orthorhombic BeCN2 [Cmc21, #36] / DFT-HSE06 / volume: 7.5 Å³ per atom
cubic Ba2BiScO6 [Fm-3m, #225] / r²SCAN+rVV10 / magnetic moment: 0.00 μB per atom
monoclinic CsSb2 [C2/m, #12] / r²SCAN+rVV10 / density: 5.24 g/cm³ / energy above competing phases: 20 meV/atom / cohesive energy: 2.55 eV/atom
stibnite antimony sulfide / DFT-HSE06 / calculated least direct gap: 1.96 eV / calculated band gap with spin-orbit coupling: 1.77 eV; vs measured: smallest direct gap = 1.72 eV (single crystal, optical absorption), band gap = 1.72 eV (stibnite)
monoclinic CuZnS4 [P21/c, #14] / DFT-r2SCAN / magnetic moment: 0.00 μB per atom
orthorhombic Na3BO3 (sodium orthoborate) [Pnnm, #58] / DFT-r2SCAN / electronic permittivity: 2.36 / lowest optical vibration: -37 cm⁻¹ / highest vibration at Γ, with the longitudinal shift: 1339 cm⁻¹
cubic Ru2BeAl [Fm-3m, #225] / DFT-PBE / density: 8.01 g/cm³ / energy above competing phases: 114 meV/atom / cohesive energy: 5.49 eV/atom / states at Fermi level: 0.91 per eV per atom
Ta2ReTc [Fm-3m] / DFT-r2SCAN / density: 16.69 g/cm³ / energy above competing phases: -2 meV/atom / cohesive energy: 7.97 eV/atom / states at Fermi level: 0.24 per eV per atom
3R-molybdenum ditelluride / r²SCAN+D4, averaged at 300 K / mean hole mass: 1.42 mₑ
orthorhombic Pt2Ge3 [Pnma, #62] / DFT-r2SCAN / formation energy: -0.41 eV per atom
L12 Pt3In / DFT-r2SCAN / share of sunlight that a flat surface absorbs: 38 % / plasmonic quality −ε1/ε2 at 532 nm: 0.58 / reflectance at 532 nm: 69 % / transmittance of daylight through a film 10 nm thick: 12 % / contrast of the reflectance between polarisations at 532 nm: 0 points
hexagonal CsPbSn4 [P6/mmm, #191] / r²SCAN+rVV10, for the best-conducting or the mean polarisation / energy of the lowest plasmon for the best-conducting or the mean polarisation: 10.38 eV
triclinic NbO2I2 [P-1, #2] / r²SCAN+D4 / volume: 23.6 Å³ per atom
cubic PtPI [F-43m, #216] / r²SCAN+rVV10 / formation energy: -0.29 eV per atom
hexagonal BaPb2Cl6 [P-62m, #189] / r²SCAN+rVV10 / density: 5.32 g/cm³ / energy above competing phases: 33 meV/atom / cohesive energy: 3.76 eV/atom
trigonal SmThN2Br [P3m1, #156], temperature: 300, mass of: Br, mass: 35.5 / Boltzmann equation in PET-OMat, on a structure that the potential relaxed and DFT didn't, with Br's mass set to 35.5 / mean lattice thermal conductivity at 300 K by the Boltzmann equation in a learned potential, with one element's mass changed: 7.37 W/(m K) / lattice thermal conductivity in its best direction at 300 K by the Boltzmann equation in a learned potential, with one element's mass changed: 10.36 W/(m K) / lattice thermal conductivity in its worst direction at 300 K by the Boltzmann equation in a learned potential, with one element's mass changed: 1.40 W/(m K) / ratio of the best direction's lattice thermal conductivity to the worst's at 300 K by the Boltzmann equation in a learned potential, with one element's mass changed: 7.41 / mean lattice thermal conductivity with one isotope of each element at 300 K by the Boltzmann equation in a learned potential, with one element's mass changed: 7.48 W/(m K) / mean width of the phonons, as a share of their frequency, at 300 K by the Boltzmann equation in a learned potential, with one element's mass changed: 1.5 %
rhombohedral Na3SbSeS3 [R3m, #160] / a calculation of effective masses (r²SCAN on HSE06's structure, without spin-orbit coupling) / mean hole mass: 1.47 mₑ / density-of-states mass of the electrons: 0.92 mₑ / electron mass in the lightest direction: 0.80 mₑ / electron mass in the heaviest direction: 1.12 mₑ / electrons' distance to the next band at their edge: 2.04 eV / density-of-states mass of the holes: 2.29 mₑ
ErSCl [Pmmn] / DFT-r2SCAN / electronic permittivity: 4.21
cubic Cs3BiCl6 (cesium hexachlorobismuthate(III)) [Fm-3m, #225] / DFT-r2SCAN / electronic permittivity: 2.67
trigonal LaGaGeI [P-3m1, #164] / r²SCAN+D4 / calculated band gap: 0.46 eV
Li4TcO5 [I4/m] / DFT-r2SCAN / formation energy: -1.97 eV per atom
monoclinic CaAlSiN3 (CASN) [Cc, #9] / r²SCAN, of the electrons alone, at long wavelengths / refractive index: 2.097 / birefringence: 0.044
monoclinic RbGeCl3 (rubidium germanium chloride) [P21/m, #11] / DFT-r2SCAN / density: 2.81 g/cm³ / energy above competing phases: -47 meV/atom / cohesive energy: 3.22 eV/atom
monoclinic Na3VSeS3 [Cc, #9] / DFT-HSE06 / calculated band gap: 1.84 eV